First-principles data

Calculations on a C atom (in a molecule with no bond to the surface; bonded to 3 H and N; one of 3 alike) of intact adsorbed NMe3 on amorphous SiO₂ with 4.1 OH groups/nm² (coverage 0.69 per nm²) with r2SCAN on r2SCAN+rVV10 geometries (remark: one small patch, and a learned potential made the glass; the surface is metastable, as it has a lower form; at best metastable, as a reacted form is lower) yield a Q_Bader of C (ground state) of 0.34 e, a final-state partial charge on C from Bader analysis, including the charge of the core hole of -0.78 e, a ΔN_Bader of the adsorbate (core-hole state minus ground state, overestimates charge transfer) of 0.06 and a range (max − min) of C 1s shifts over like atoms in the initial-state approximation of 0.15 eV.

With r2SCAN on r2SCAN+rVV10 geometries, we obtain for a C atom (in C4H10Ga; bonded to 3 H and C; one of 2 alike) of reacted GaEt3 (split into C4H10FGa (with F from the slab, with no bond to the surface) and C2H5 (on Si)) on Si(100)-(2×1) with two F atoms per dimer, one at each end (coverage 0.85 per nm²) (remark: other products may be lower) a Q_Bader of C (ground state) of 0.04 e, a final-state partial charge on C from Bader analysis, including the charge of the core hole of -1.10 e, a ΔN_Bader of the adsorbate (core-hole state minus ground state, overestimates charge transfer) of 0.10 and a range (max − min) of C 1s shifts over like atoms in the initial-state approximation of 0.18 eV.

With r2SCAN on r2SCAN+rVV10 geometries, we obtain for a C atom (bonded to H, O and 2 C) of intact adsorbed iPrOH on clean amorphous InGaZnO₄ surface (coverage 0.86 per nm²) (remark: one small patch, and a learned potential made the glass) a Q_Bader of C (ground state) of 0.44 e, a final-state partial charge on C from Bader analysis, including the charge of the core hole of -0.60 e and a ΔN_Bader of the adsorbate (core-hole state minus ground state, overestimates charge transfer) of 0.14.

Calculations on a C atom (bonded to O and Mo; one of 5 alike) of intact adsorbed Mo(CO)6 on pristine monoclinic HfO₂(-111) (coverage 0.76 per nm²) with r2SCAN on r2SCAN+rVV10 geometries yield a Q_Bader of C (ground state) of 0.94 e, a final-state partial charge on C from Bader analysis, including the charge of the core hole of 0.44 e, a ΔN_Bader of the adsorbate (core-hole state minus ground state, overestimates charge transfer) of 0.15 and a range (max − min) of C 1s shifts over like atoms in the initial-state approximation of 0.55 eV.

Calculations on a C atom (bonded to 3 H and C) of intact adsorbed acetic acid on pristine molybdenum (110) substrate (coverage 0.89 per nm²) with r2SCAN on r2SCAN+rVV10 geometries yield a Q_Bader of C (ground state) of 0.08 e, a final-state partial charge on C from Bader analysis, including the charge of the core hole of -1.11 e and a ΔN_Bader of the adsorbate (core-hole state minus ground state, overestimates charge transfer) of 0.48.

With r2SCAN on r2SCAN+rVV10 geometries, we obtain for a C atom (bonded to H, C and N; one of 2 alike) of intact adsorbed 1,3-dimethylimidazol-2-ylidene on Ru(0001), with a full layer of H in fcc hollows (coverage 0.99 per nm²) (remark: at best metastable, as a reacted form is lower) a Q_Bader of C (ground state) of 0.39 e.

Calculations on a C atom (bonded to 3 C) of intact adsorbed benzaldehyde on amorphous Al₂O₃ with 7.2 OH groups/nm² (coverage 0.90 per nm²) with r2SCAN on r2SCAN+rVV10 geometries (remark: one small patch, and a learned potential made the glass; the surface is metastable, as it has a lower form; less sure, as electrons probably drifted into a level that the hole pulls down) yield a final-state partial charge on C from Bader analysis, including the charge of the core hole of -1.24 e and a ΔN_Bader of the adsorbate (core-hole state minus ground state, overestimates charge transfer) of 0.14.

Calculations on a C atom (bonded to 3 H and Si; one of 5 alike) of intact adsorbed SiMe3(NHSiMe3) on pristine tungsten (110) substrate (coverage 0.88 per nm²) with r2SCAN on r2SCAN+rVV10 geometries (remark: at best metastable, as a reacted form is lower) yield a Q_Bader of C (ground state) of -0.69 e and a range (max − min) of C 1s shifts over like atoms in the initial-state approximation of 0.31 eV.

With r2SCAN, we obtain for C on Si's site next to C on Si's site in β-Si3N4 (space group P63/m) (charge -2, atom: C with 3 N at 1.45 to 1.50 Å and 1 C at 1.54 Å, part of the defect) a QTAIM atomic charge of C in the ground state of 1.04 e.

Calculations on a C atom (in C10H9Co2O4; bonded to C and 2 Co, and to 2 Ru of the surface) of reacted dicobalt hexacarbonyl tert-butylacetylene (split into C10H9Co2O4 (on Al and Ru), 2 × CO (on Ru) and H (on Ru)) on clean (110)-oriented RuAl surface (coverage 1.00 per nm²) with r2SCAN on r2SCAN+rVV10 geometries (remark: other products may be lower) yield a Q_Bader of C (ground state) of -0.69 e, a final-state partial charge on C from Bader analysis, including the charge of the core hole of -1.28 e and a ΔN_Bader of the adsorbate (core-hole state minus ground state, overestimates charge transfer) of 1.05.